Calculated properties

* B diffusion along the Σ7 (21-30)[0001] symmetric tilt grain boundary in hcp Ru: RPBE (remark: the same calculation in r2SCAN missed its lab check) E_seg relative to the most stable bulk Ru site (negative = bound) -1.76 eV